Computed values

- orthorhombic barium cuprate (space group Pnma): hybrid DFT (HSE06) net spin moment 0.00 μB per atom
- BaIn2BiSb (space group Pnma): r2SCAN+rVV10 net spin moment 0.00 μB per atom
- cubic ZnIr2Fe (space group Fm-3m): DFT (r2SCAN) net spin moment 1.06 μB per atom
- hexagonal HgNaAs (space group P6_3mc): r2SCAN+rVV10 net spin moment 0.00 μB per atom